First-principles data

Calculations on the C_N-O_i associate in beta-Si3N4 (charge +2, spin 1/2, on the N site with 3 Si at a mean 1.73 Å, about C1 symmetry, nucleus: Si with 3 N at 1.67 to 1.70 Å and 1 O at 1.78 Å, 2.62 Å from the atom with the most spin) with PBEsol on HSE06 geometries yield a net unpaired spin inside the atomic Voronoi polyhedron of 0.012 electrons. With r²SCAN on HSE06 geometries, we obtain for As on Si's site next to Zn on Si's site in diamond cubic Si (Fd-3m) (charge +1, spin 1, about C3v symmetry, nucleus: Si with 3 Si at 2.33 to 2.35 Å and 1 Zn at 2.44 Å, 2.44 Å from the atom with the most spin, mean of 3 alike) (remark: the ground state is unsure; probably depends on the cell's size) a net unpaired spin inside the atomic Voronoi polyhedron of 0.166 electrons. With DFT-HSE06, we obtain for Fe on Hf's site in monoclinic HfO2 (P21/c) (charge -1, spin 5/2, about C1 symmetry, nucleus: Fe with 6 O at 1.96 to 2.30 Å, part of the defect and with the most spin) a net unpaired spin inside the atomic Voronoi polyhedron of 4.311 electrons, a s contribution to the site's PAW-sphere spin magnetisation of 0.013 electrons, a p contribution to the site's PAW-sphere spin magnetisation of 0.023 electrons and a d contribution to the site's PAW-sphere spin magnetisation of 4.223 electrons. With PBEsol on HSE06 geometries, we obtain for the Ge_Si-F_i associate in α-quartz SiO2 (charge 0, spin 1/2, about C1 symmetry, nucleus: Si with 4 O at 1.60 to 1.67 Å, 1.67 Å from the atom with the most spin) (remark: HSE06, which gave the structure, may spread the hole too far) a net unpaired spin inside the atomic Voronoi polyhedron of -0.003 electrons.